monoclinic K2PaCl4F2 (space group C2/m, #12) was studied in r2SCAN+rVV10, where its average electron effective mass equals 8.80 m_e.